Simulation summary

Formula & Symmetry & System & Theory & Remark & Result \\
\hline
Ag2InGaS4 & I-42m, no. 121 & - & DFT-PBEsol & - & minimum optical phonon frequency ω_min at the Γ point (imaginary modes negative) 43.30 cm⁻¹; average κL at 300 K 1.538 W/(m K); lattice thermal conductivity perpendicular to the c axis at 300 K 1.685 W/(m K); κl,avg (300 K, no isotope scattering) 1.543 W/(m K) \\
Rb2TeO2F4 & I4/m & - & hybrid DFT (HSE06) & - & calculated minimum vertical band gap 5.416 eV \\
Cu3Sn & P6_3/mmc, no. 194 & -1.5% biaxial strain in the (11-20) plane & LDA+SOC & - & electronic density of states near the Fermi level (within about 0.2 eV) 0.279 states/eV per atom \\
LaBiRuAlO6 & R3, no. 146 & at 12 GPa & DFT-PBEsol & - & net magnetic moment μ 0.1 μB/atom \\
ZrTaSi & P4/nmm, no. 129 & - & optB86b-vdW & - & calculated band-gap energy 0.0 eV \\
Ti2V2Pt & I4/mmm, no. 139 & - & DFT-PBEsol & - & elastic modulus C33 282.2 GPa; elastic modulus C44 57.65 GPa; orientationally averaged unscreened plasma frequency 4.159 eV; intraband plasma frequency ωp (E ∥ ab) 4.648 eV; Drude plasma energy ħω_p along the c axis 2.948 eV; direction-averaged ρλ 9.273 10⁻¹⁶ Ω m² \\
Sc2Ru3Sn & P-3m1, no. 164 & - & r²SCAN-L & - & electronic density of states near the Fermi level (within about 0.2 eV) 0.726 states/eV per atom \\
Ta2PtAg3 & R-3m, no. 166 & - & DFT-PBEsol & without LO-TO splitting & highest-frequency Γ mode without LO–TO splitting 342 cm⁻¹ \\